Computed values

crystal & symmetry & case & method & remark & result \\
\hline
B2 VTc & - & (1 1 0) facet, 4.2-Å-thick slab & HSE12s & - & vacuum work function 4.6 eV \\
NiAu2Zn & P4mm & (110) surface, 8.1 Å film & SG4 & - & density of electronic states g(E) within roughly 0.2 eV on either side of the Fermi level 0.490 states/eV per atom \\
AuSn & Pnma, No. 62 & (0 0 1) facet, 11.1-Å-thick slab & TASK & - & vacuum work function 3.9 eV \\
ScNi$_{2}$Au & P4/mmm, No. 123 & neutral gold antisite on the nickel site, 32-atom supercell & r²SCAN & - & density of electronic states g(E) within roughly 0.4 eV on either side of the Fermi level 0.431 states/eV per atom \\
NaCa$_{3}$RuO$_{6}$ & R$\bar{3}$c, No. 167 & manganese atom occupying a ruthenium lattice site, 1 of 4 replaced & r²SCAN & not the ground state & substitution energy -1.6 eV \\
Fr$_{2}$RbNbTe$_{4}$ & I$\bar{4}$2m, No. 121 & (1 0 0) facet, 18.4-Å-thick slab & HSE06 & doubtful: the cells may differ in a second way, such as a distortion that only some of them made, so their differences needn't come from the stated change & EA 3.3 eV \\
MnFeCo3PtNi2 & P2/m & - & r²SCAN & - & ΔH$_{f}$ -0.2 eV per atom \\
B2 TiCo & Pm-3m & - & r²SCAN+rVV10 & - & density of electronic states g(E) within roughly 0.4 eV on either side of the Fermi level 0.633 states/eV per atom; spin polarisation in the vicinity of the Fermi level 64.75 %; highest spin moment of any atom 1.375 Bohr magnetons \\
BaAg$_{2}$Al & R$\bar{3}$m, No. 166 & (11$\bar{2}$0) facet, 11.4-Å-thick slab & HSE06 & - & density of electronic states g(E) within roughly 0.2 eV on either side of the Fermi level 0.640 states/eV per atom \\
InGa7P8 & Amm2 & neutral Ga vacancy (site 3 of 4), 32-atom cell, from the pure elements & PBEsol & - & ΔE$_{f}$ 4.2 eV \\
Ta2VO6 & P42/mnm & Si substituting for O (site 1 of 2), 1 in 24 & r²SCAN+rVV10 & not the ground state & net μ$_{spin}$ per cell 10 Bohr magnetons; highest spin moment of any atom 2.220 Bohr magnetons \\
La$_{2}$ZnGe & Fm$\bar{3}$m, No. 225 & calcium atom occupying a lanthanum lattice site, 1 of 16 replaced & HSE06 & - & substitution energy 0.3 eV \\